DFT results

Within r2SCAN+rVV10, hexagonal Cu2Ti (P6/mmm, no. 191) is found to have a density of electronic states g(E) within roughly 0.4 eV on either side of the Fermi level of 0.647 states/eV per atom. Within PET-OMat-S (machine-learned potential), tetragonal FeTaTi2 (P4/mmm, no. 123) is found to have a B_0 of 157 GPa. An antimony substitutional on copper (site 1 of 2) in triclinic CuF6Pt (P-1, no. 2) (on 1 of 6 sublattice sites) was studied in HSE, where its total spin magnetic moment of the cell equals 4 Bohr magnetons and its highest spin magnetic moment among all atomic sites equals 0.785 Bohr magnetons. A neutral lanthanum monovacancy (site 2 of 2) in rhombohedral La2NaNbO6 (R3, no. 146) (calculated in a cell of 30 atoms) was studied in HSE, where its calculated max. energy gap near E_F equals 2.262 eV, its calculated energy gap between occupied and unoccupied states equals 1.610 eV, its total spin magnetic moment of the cell equals 3 Bohr magnetons and its highest spin magnetic moment among all atomic sites equals 0.820 Bohr magnetons. Within v2-sregTM, the (110) surface of Co3Cu2Al8 (Cmmm) (13.1 Å film) is found to have a density of electronic states g(E) within roughly 0.2 eV on either side of the Fermi level of 0.427 states/eV per atom. A palladium substitutional on copper in tetragonal CaCu2S4Si (I-42m, no. 121) (on 1 of 8 sublattice sites) was studied in r²SCAN, where its a equals 5.990 angstrom, its lattice parameter c equals 8.693 angstrom, its ⟨d⟩ from the doped site to its 4 NNs equals 2.424 angstrom and its relative change in volume per atom equals -0.315 %. Within GGA-PBEsol, the (010) surface of Sr4RhAg (C2/c) (14.4 Å film) is found to have an electron work function of 2.65 eV. Within r²SCAN, an indium substitutional on magnesium in trigonal MgPtSc (P31m, no. 157) (on 1 of 9 sublattice sites) is found to have a substitutional energy of -0.21 eV.